Crystal; Symmetry; System; Method; Remark; Result
BaAgCrTe₃; P2₁/m; moments aligned ferromagnetically; HSE; -; m_e* 0.76 m_e
Cd3Hg2Se4Te; Imm2; -; Stillinger-Weber (force field); -; compression modulus 50 GPa
C₆F₈O₄; P1̄; at 3 gigapascals; r²SCAN+D3(BJ); -; average volume per atom 10 Å³/atom
HfZr2C2; Immm; -; HSE; -; compression modulus 176 GPa
Zn₄O₃S; I4̄2m; uniaxial strain ε = +0.8% along [110]; optB88-vdW; -; m_e* 0.15 m_e
MnFe; P-6m2; P-6m2 order with 64% unlike pairs; GGA-PBEsol; doubtful: the cells may be in different spin or electronic states, so their differences needn't come from the stated change; energy per atom referenced to the P3̄m1 atomic arrangement 18.58 meV per atom
ordered Cu₂In₀.₅Al₀.₅; C2/m; -; r²SCAN; -; average volume per atom 14 Å³/atom
TaNbPdTe₆; Cm; -; r²SCAN+rVV10; -; "density ρ 7.711 g cm⁻³; ⟨d_NN⟩ 2.717 Å; a 13.70 Å; b-axis length 3.590 Å; unit-cell edge length c 11.27 Å; β angle of the conventional unit cell 117.1 degrees"